DFT results

Within ωB97X-D3(BJ), the pre-reaction complex of the gas-phase protolysis TiBr4 + CH3CH2OH → Ti(CH3CH2O)Br3 + HBr (multiplicity: singlet) is found to have a scissile Ti–Br bond distance of 2.37 angstrom, a Ti-Br MBO (bond broken on reaction) of 1.07, a scissile H–O bond distance of 0.97 angstrom, a H-O MBO (bond broken on reaction) of 0.93, a r(Ti–O) for the bond made in the reaction of 2.20 angstrom and a Ti-O MBO (bond formed on reaction) of 0.33.